When an ordered monolayer of the alcohol C8H18O (R-OH → RO* + H*, R = octyl, H* on a surface anion) on clean β-Ga2O3 (010) surface (1.46 molecules/nm², 1 per cell) is calculated with r²SCAN+rVV10 on rev-vdW-DF2 geometries (remark: this kind of calculation missed its lab check; such changes were mostly too negative; includes a rearrangement of the surface), the surface-dipole contribution to the work function change on coating (vacuum-level step, no band bending) is -0.53 eV.